Calculated properties

Formula & System & Method & Remark & Lowest segregation energy relative to the same kind of site in bulk Al$_{3}$Sc (negative if bound) [eV] \\
\hline
Ag substituting for Sc at the Σ5 (210)[001] symmetric tilt grain boundary in L12 Al$_{3}$Sc & 0.89 solute atoms/nm² & DFT-r2SCAN & not checked against measurements & -1.06 \\